| Formula | Symmetry | Functional | Result |
|---|---|---|---|
| orthorhombic Hg2CdS2Se | Cmc2_1 | PET-MAD-S 1.6 (machine-learned potential) | Voigt–Reuss–Hill shear modulus 14.10 GPa; VRH-averaged elastic modulus E 38.84 GPa; Hill-averaged Poisson ratio 0.377; aggregate compressional wave velocity VP 3.257 km s⁻¹; polycrystalline transverse sound velocity 1.448 km s⁻¹; ΘD (elastic) 162.1 K |
| tetragonal CoBaSi | P4/nmm | MACE-MPA-0 (machine-learned potential) | Voigt–Reuss–Hill shear modulus 16.44 GPa; VRH-averaged elastic modulus E 41.23 GPa; stiffness matrix element C11 78.51 GPa; stiffness matrix element C12 0.98 GPa; stiffness matrix element C13 16.44 GPa; stiffness matrix element C33 35.47 GPa |
| hexagonal LuFrS2 | P6_3/mmc | PET-MAD-S 1.6 (machine-learned potential) | Voigt–Reuss–Hill shear modulus 25.10 GPa; VRH-averaged elastic modulus E 63.36 GPa; stiffness matrix element C11 84.09 GPa; stiffness matrix element C12 26.20 GPa; stiffness matrix element C13 20.18 GPa; stiffness matrix element C33 98.58 GPa |
| tetragonal ZnCaBa | P4/mmm | SevenNet-0 (machine-learned potential) | Voigt–Reuss–Hill shear modulus 8.08 GPa; VRH-averaged elastic modulus E 21.09 GPa; stiffness matrix element C11 31.04 GPa; stiffness matrix element C12 8.60 GPa; stiffness matrix element C13 12.06 GPa; stiffness matrix element C33 35.28 GPa |